DFT results

Task: estimate the r2SCAN meta-GGA result for MnSb4 (Fmmm, #69).
Answer: formation energy per atom 0.06 eV/atom

Task: estimate the v2-sregTM result for NbCuAl (Imma).
Answer: average DOS within approximately ±0.2 eV of the Fermi level 0.520 states/eV per atom

Task: estimate the DSH result for C2H3AgClN (P2_1/m, #11) (at 4.5 GPa).
Answer: theoretical E_g (direct) 5.597 eV

Q: What does rev-vdW-DF2 give for Pt2MoSe3Te3 (Cm, #8)?
A: The atomic volume is 23.6 Å^3/atom.

Q: What does DFT (PBEsol) give for AlCu2Co3 (C2/m, #12)?
A: The atomic volume is 11.2 Å^3/atom.

Task: estimate the r2SCAN meta-GGA result for ordered Mg0.75Zn0.25S (P-43m, #215).
Answer: atomic volume 21.8 Å^3/atom

Q: What does r2SCAN meta-GGA give for Al2B2P3Sb (P3m1, #156) (on the lattice of Al2B2P3As)?
A: The average nearest-neighbour interatomic distance is 2.112 Å and the average Sb-site bond length (4 nearest neighbors) is 2.501 Å.

Task: estimate the HSE06 hybrid DFT result for Mg2Cd3S3Se2 (Imm2) (+0.5% uniaxial strain along [001]).
Answer: lattice constant a 4.172 Å, unit-cell parameter b 4.179 Å, unit-cell edge length c 29.46 Å, crystallographic density D_x 4.138 g/cc, average nearest-neighbour interatomic distance 2.530 Å and minimum first-shell distance around Cd 2.555 Å

Task: estimate the HSE06 hybrid DFT result for Mg2Pb2SSe3 (P4mm, #99) (-1.5% biaxial strain in the (110) plane).
Answer: lattice constant a 4.126 Å, unit-cell edge length c 11.32 Å, crystallographic density D_x 6.306 g/cc, average nearest-neighbour interatomic distance 2.656 Å, minimum first-shell distance around Se 2.598 Å and largest Se–ligand distance in the first coordination shell 3.253 Å

Q: What does DFT (PBEsol) give for CoBaLiH6 (F-43m, #216)?
A: The atomic volume is 11.2 Å^3/atom.

Q: What does SOGGA give for Cu2SiSe4 (I-42m, #121)?
A: The theoretical electronic band gap is 0.00 eV.

Task: estimate the SevenNet-l3i5 (machine-learned potential) result for BiZnSrF (P4/nmm, #129) (+1.5% biaxial strain in the (001) plane, other dimensions held).
Answer: energy relative to the unstrained structure 3.393 meV per atom and mean biaxial stress (tension positive) 1.453 GPa